Simulation summary

CdHgTe2 (No. 156)
functional: Stillinger-Weber (force field)
remark: without LO-TO splitting
maximum zone-center phonon frequency (no LO-TO splitting): 198 cm^-1

Cd3ZnSe4 (No. 8)
functional: PET-MAD-S 1.6 (machine-learned potential)
remark: without LO-TO splitting
maximum zone-center phonon frequency (no LO-TO splitting): 209 cm^-1